| Crystal | Symmetry | System | Theory | Remark | Isotropic component of the ¹⁷⁷Hf hyperfine tensor [MHz] | Axial part (A∥ − A_iso)/2 of the ¹⁷⁷Hf hyperfine tensor [MHz] |
|---|---|---|---|---|---|---|
| HfZrO4 | Pc | N on O's site next to N on O's site, polar orthorhombic phase, Hf and Zr in alternate (001) planes, charge -1, spin 1/2, on the O site with 2 Hf and 1 Zr at a mean 2.11 Å and the O site with 2 Hf and 2 Zr at a mean 2.19 Å, about C1 symmetry, nucleus: Hf with 1 N at 2.10 Å and 6 O at 2.11 to 2.25 Å, 2.1 Å from the atom with the most spin | r²SCAN on HSE06 geometries | this charge is never the stable one; the isotropic part lacks core polarization | -29.3 | 0.66 |
| monoclinic hafnium oxide | - | S–vacancy complex (S_O–v_O), charge +1, spin 1/2, on the O site with 3 Hf at a mean 2.08 Å and the O site with 3 Hf at a mean 2.08 Å, about C1 symmetry, nucleus: Hf with 6 O at 2.03 to 2.24 Å and 1 S at 3.24 Å, 3.43 Å from the atom with the most spin | DD-PBE0 on HSE06 geometries | hardly checked against measurements for such a metal; the orbital term is left out, and may be large; the isotropic part lacks core polarization | 126 | 9.59 |